| formula | space group | theory | result |
|---|---|---|---|
| Pd12Au3Sb | P4/mmm | r²SCAN | shear modulus 41 GPa; Young's modulus 115 GPa |
| Fe7Al | P4/mmm, No. 123 | r²SCAN | shear modulus 64 GPa; Young's modulus 171 GPa |
| BaBiHf7O16 (1-20) surface | P1, No. 1 | r²SCAN | surface energy 0.81 J/m2 |
| Ni2CrSe4 (101) surface | Cm, No. 8 | r²SCAN | surface energy 0.37 J/m2 |
| BaMg2P2 | P-3m1, No. 164 | r²SCAN | bulk modulus 55 GPa |
| NiCd15Sn16As24P8 | P1, No. 1 | r2SCAN+rVV10 | formation energy -0.16 eV/atom |
| Sc3SiN2 (10-10) surface | P63/mmc, No. 194 | r²SCAN | work function 2.85 eV |
| TlLaMo2O8 | I-4, No. 82 | r²SCAN | hole self-trapping energy 0.544 eV; depth of the self-trapped hole's level 1.34 eV |